DFT-LDA predicts that the (11-20) surface of Au2InSn (space group R3m) (5.9 Å film) has an E<sub>vac</sub> − E<sub>F</sub> of 4.46 eV.
r2SCAN meta-GGA predicts that the Sc<sub>3</sub>Zr (110) surface (space group #123) (6.8 Å film) has an E<sub>vac</sub> − E<sub>F</sub> of 3.05 eV.
HSE06 hybrid DFT predicts that the Ag<sub>2</sub>Cu<sub>3</sub>Al (110) surface (space group #10) (9.4 Å film) has an E<sub>vac</sub> − E<sub>F</sub> of 4.44 eV.
OFR2 predicts that an isolated sheet of GeC (space group #10) (1 layer) has an E<sub>vac</sub> − E<sub>F</sub> of 4.30 eV.
r2SCAN meta-GGA gives the (001) surface of Mg4LaIr2 (space group P42/mnm) (10.0 Å film) an E<sub>vac</sub> − E<sub>F</sub> of 3.60 eV.
MS-PBEl predicts that the ordered YTe<sub>0.5</sub>S<sub>0.5</sub> (11-20) surface (space group #160) (5.9 Å film) has an E<sub>vac</sub> − E<sub>F</sub> of 2.97 eV.
DFT-LDA predicts that the (010) surface of Cu2GeS2Se (space group Imm2) (11.2 Å film) has an E<sub>vac</sub> − E<sub>F</sub> of 4.72 eV.
r2SCAN meta-GGA gives a (001) film of CrPd4 (about 8 Å thick, with Ta for the outermost Cr) an E<sub>vac</sub> − E<sub>F</sub> of 4.73 eV.
BEEF-vdW predicts that the Ti<sub>4</sub>C<sub>2</sub>O (001) surface (space group #12) (13.9 Å film) has an E<sub>vac</sub> − E<sub>F</sub> of 4.59 eV.
BEEF-vdW predicts that the SrAg<sub>2</sub>Zn<sub>2</sub> (100) surface (space group #129) (6.7 Å film) has an E<sub>vac</sub> − E<sub>F</sub> of 3.61 eV.
DFT-LDA gives the Ti<sub>4</sub>Fe (110) surface (space group #87) (15.0 Å film) an E<sub>vac</sub> − E<sub>F</sub> of 3.71 eV.
DFT (PBEsol) gives the (110) surface of In2V2O7 (space group C2/m) (5.1 Å film) an E<sub>vac</sub> − E<sub>F</sub> of 5.29 eV.
HSE06 hybrid DFT predicts that a (11-20) slab of Pt<sub>2</sub>Ag (about 12 Å thick ({110} on the underlying cubic axes)) has an E<sub>vac</sub> − E<sub>F</sub> of 4.90 eV.
r2SCAN+D3(BJ)-ATM predicts that the Sc<sub>2</sub>AsS (11-20) surface (space group #166) (7.5 Å film) has an E<sub>vac</sub> − E<sub>F</sub> of 3.54 eV.
Experiment gives Sn (γ) a work function of 4.38 eV (outgassed surface, photoelectric threshold). vdW-DF2 gives the (11-20) surface of hcp Sn (space group P63/mmc) (8.4 Å film) an E<sub>vac</sub> − E<sub>F</sub> of 4.32 eV.
SOGGA gives the (10-10) surface of Ti2Ni3Cu3 (space group R32) (5.9 Å film) an E<sub>vac</sub> − E<sub>F</sub> of 4.35 eV.
rVV10 gives an isolated sheet of NbFeS<sub>5</sub> (space group #11) (1 layer) an E<sub>vac</sub> − E<sub>F</sub> of 4.97 eV.
r2SCAN meta-GGA gives the RuNiAl (001) surface (space group #63) (9.4 Å film) an E<sub>vac</sub> − E<sub>F</sub> of 4.68 eV.
r2SCAN+SOC predicts that the BaGa<sub>4</sub> (100) surface (space group #139) (6.8 Å film) has an E<sub>vac</sub> − E<sub>F</sub> of 3.70 eV.
GAM gives the CrRh<sub>2</sub> (10-10) surface (space group #194) (9.2 Å film) (remark: doubtful) an E<sub>vac</sub> − E<sub>F</sub> of 4.39 eV.
HSE12 gives the RhAsP (001) surface (space group #4) (13.7 Å film) (remark: doubtful) an E<sub>vac</sub> − E<sub>F</sub> of 5.13 eV.
HSE06 hybrid DFT gives the Sc<sub>2</sub>AsTe (11-20) surface (space group #194) (9.8 Å film) an E<sub>vac</sub> − E<sub>F</sub> of 3.58 eV.
vdW-DF2 predicts that the Pd<sub>6</sub>BBi<sub>2</sub> (111) surface (space group #225) (14.5 Å film) has an E<sub>vac</sub> − E<sub>F</sub> of 4.85 eV.
HSE03 gives the (001) surface of RuRh5Al6 (space group Immm) (6.3 Å film) (remark: doubtful) an E<sub>vac</sub> − E<sub>F</sub> of 4.68 eV.